We ran PBEsol on orthorhombic YAlB in Cmcm and found that its volume is 17.1 Å³/atom.

When cubic NbCoSi in F4̄3m (constrained to the VCoSi lattice) is calculated with EV93, the magnetic moment is 0.00 μB/atom.

When tetragonal InGa₂AlP₄ in P4̄m2 (+0.5% (001) biaxial strain) is calculated with GFN1-xTB (tight binding), the energy relative to the unstrained cell is 0.346 meV/atom and the mean in-plane stress, positive in tension is 0.480 GPa.

We ran PBEsol on AgTaCl6 in R-3 and found that its lowest optical phonon at the zone centre (negative if imaginary) is 46.92 cm⁻¹, its mean electronic relative permittivity is 5.196 and its long-wavelength refractive index (mean over directions) is 2.280.

When baddeleyite-type HfO₂ is calculated with LDA (remark: doubtful: it includes the strain energy of another functional's geometry), the formation energy is -4.00 eV/atom. Experiment gives HfO2 (P21/c) a formation enthalpy of -1144.7 kJ/mol (monoclinic, 298 K).

When tetragonal AsTaO₄ in I4₁/a is calculated with MACE-MPA-0+D3(BJ) (machine-learned potential) (remark: without LO-TO splitting), the highest zone-center phonon is 669 cm-1.

We ran PBEsol on tetragonal Fe₂PtPd in P4/mmm (+2.4% (001) biaxial strain, out-of-plane dimension fixed) and found that its lowest optical phonon at the zone centre (negative if imaginary) is 101.7 cm⁻¹.

When rhombohedral CaPtAuIn in R3m is calculated with PBEsol, the volume is 21.3 Å³/atom.

When hexagonal RuCu₃ in P6̄m2 is calculated with r2SCAN+SOC, the volume is 12.2 Å³/atom.

We ran BEEF-vdW on hexagonal WCu₂ in P6/mmm (constrained to the TiCu₂ lattice) (remark: doubtful) and found that its mean Fermi velocity is 2.700 10⁵ m/s.

We ran HSE06 on trigonal Mo₄W₅ in P3̄m1 (+4.5% shear deformation between [11̄00] and [0001]) (remark: without LO-TO splitting) and found that its highest zone-center phonon is 276 cm-1.

We ran r2SCAN on rhombohedral NbMoCuAl₃ in R3m (remark: without LO-TO splitting) and found that its highest zone-center phonon is 564 cm-1.

We ran LDA on trigonal CaLu₂S₃ in P3̄m1 and found that its density of states within about 0.2 eV of the Fermi level is 0.305 states/eV per atom.

We ran HISS on rhombohedral Sc₄Au₃Tl in R3̄m (at a pressure of 3 GPa) and found that its volume is 19.8 Å³/atom.

We ran BEEF-vdW on tetragonal YNiSi in P4/nmm and found that its formation energy is -0.77 eV/atom.

When 6H-ZnS in P63mc is calculated with r2SCAN+D4, the calculated band gap is 2.78 eV. In experiments on it, the band gap is 3.84 eV (6H).

When cubic SrSc₂O₄ in Fd3̄m is calculated with PBEsol, the volume is 13.9 Å³/atom.

We ran HSE06 on Rb2TeO2F4 in C2/m and found that its calculated band gap is 5.14 eV.

We ran HSE06+BSE on Mg3CdO4 in Cmmm and found that its refractive index at 589 nm with excitons is 1.971.

We ran r2SCAN on W2ZnSe4 in Fd-3m and found that its density is 8.513 g/cm³, its mean distance to the nearest neighbour is 2.441 Å, its lattice constant a is 10.53 Å and its mean distance from the Se site to its first shell of neighbours is 2.389 Å.

When triclinic Sn₃GeSi₂ in P1̄ is calculated with HSE06, the formation energy is 0.11 eV/atom.

When IrRhCuSi in F-43m is calculated with PET-MAD-S 1.6 (machine-learned potential), the lowest optical phonon at the zone centre (negative if imaginary) is 170.7 cm⁻¹.

When tetragonal MgIr₂Al₃ in P4/mmm is calculated with PBEsol (remark: without LO-TO splitting), the highest zone-center phonon is 405 cm-1.

We ran LDA on trigonal MoSiC₂ in P3m1 and found that its calculated band gap is 0.00 eV.